crystal	space group	system	theory	result
HfCo3C2	P6/mmm	-	revPBE	cell volume per atom 10.0 A^3/atom
WPtS4	P2/m	-	r2SCAN+rVV10	cell volume per atom 19.1 A^3/atom
TaWMo2Se8	Pmm2	-	GFN1-xTB (tight binding)	cell volume per atom 19.1 A^3/atom
beta-trisilicon tetranitride	P63/m	at 9 GPa	GGA-PBEsol	(V − V0)/V0 -3.419 %